First-principles data

[r2SCAN with HSE06 band edges] Al7BN8 (space group No. 8), Ta_B, chemically ordered alloy: no-phonon line energy for hole trapping by the defect in charge state +1 = 3.13 eV, d_FC (hole capture, initial charge state +1) = 0.81 eV, mean energy of the phonons coupled to hole capture by a centre of charge +1 = 82 meV, lower bound on the Huang–Rhys factor S for hole capture in charge state +1 = 9.9, classical barrier for nonradiative hole capture in charge state +1 = 1.65 eV, free-to-bound emission linewidth at room temperature (hole capture in charge state +1) = 0.63 eV
[DD-RSH-CAM] 2H-MoS2 (space group P63/mmc), interstitial Co (remark: a lower state may be missing; this method missed its lab check on levels): zero-phonon transition energy for electron capture by the q = +2 defect = 0.81 eV, Franck–Condon shift for electron capture at charge +2 = 0.07 eV, peak photon energy emitted if electron capture by the +2 charge state is radiative = 0.74 eV, photoluminescence linewidth at room temperature for recombination of a conduction-band electron with the defect in charge state +2 = 0.14 eV
[DD-RSH-CAM] h-BN (space group No. 194), Zn_i (remark: a lower state may be missing; this method missed its lab check on levels): zero-phonon transition energy for electron capture by the q = +2 defect = 3.43 eV, Franck–Condon shift for electron capture at charge +2 = 1.20 eV, mean phonon energy of the q → q − 1 electron-capture transition with q = +2 = 66 meV, lower bound on the electron–phonon coupling strength (Huang–Rhys S) for electron capture at defect charge +2 = 18.3, classical energy barrier to non-radiative electron capture by the defect in charge state +2 = 1.04 eV, peak photon energy emitted if electron capture by the +2 charge state is radiative = 2.23 eV
[HSE] zinc-blende GaP (space group F-43m), Mo on Ga's site: zero-phonon transition energy for electron capture by the q = +1 defect = 1.37 eV, Franck–Condon shift for electron capture at charge +1 = 0.11 eV, peak photon energy emitted if electron capture by the +1 charge state is radiative = 1.25 eV, photoluminescence linewidth at room temperature for recombination of a conduction-band electron with the defect in charge state +1 = 0.18 eV
[HSE] cubic SrTiO3 (space group No. 221), Cu_Ti (remark: this method missed its lab check on levels): zero-phonon transition energy for electron capture by the q = -1 defect = 2.17 eV, Franck–Condon shift for electron capture at charge -1 = 0.98 eV, mean phonon energy of the q → q − 1 electron-capture transition with q = -1 = 85 meV, lower bound on the electron–phonon coupling strength (Huang–Rhys S) for electron capture at defect charge -1 = 11.5, classical energy barrier to non-radiative electron capture by the defect in charge state -1 = 0.36 eV, peak photon energy emitted if electron capture by the -1 charge state is radiative = 1.19 eV
[HSE] wurtzite GaN, Ru_Ga (remark: a lower state may be missing): no-phonon line energy for hole trapping by the defect in charge state 0 = 2.46 eV, d_FC (hole capture, initial charge state 0) = 0.62 eV, mean energy of the phonons coupled to hole capture by a centre of charge 0 = 74 meV, lower bound on the Huang–Rhys factor S for hole capture in charge state 0 = 8.3, classical barrier for nonradiative hole capture in charge state 0 = 1.38 eV, photoluminescence peak energy for radiative recombination of a valence-band hole with the defect in charge state 0 = 1.85 eV
[DD-RSH-CAM] 2H-AlN, C_N (remark: this method missed its lab check on levels): zero-phonon transition energy for electron capture by the q = 0 defect = 4.10 eV, Franck–Condon shift for electron capture at charge 0 = 0.83 eV, mean phonon energy of the q → q − 1 electron-capture transition with q = 0 = 81 meV, lower bound on the electron–phonon coupling strength (Huang–Rhys S) for electron capture at defect charge 0 = 10.2, classical energy barrier to non-radiative electron capture by the defect in charge state 0 = 3.20 eV, peak photon energy emitted if electron capture by the 0 charge state is radiative = 3.27 eV
[HSE] GaAl7N8 (space group Cm), Cd on Al's site, an ordered alloy, on the 2a site with 4 N neighbours at a mean 1.90 Å (remark: a lower state may be missing; not checked against measurements): zero-phonon transition energy for electron capture by the q = 0 defect = 4.30 eV, Franck–Condon shift for electron capture at charge 0 = 0.55 eV, mean phonon energy of the q → q − 1 electron-capture transition with q = 0 = 77 meV, lower bound on the electron–phonon coupling strength (Huang–Rhys S) for electron capture at defect charge 0 = 7.2, classical energy barrier to non-radiative electron capture by the defect in charge state 0 = 6.33 eV, peak photon energy emitted if electron capture by the 0 charge state is radiative = 3.75 eV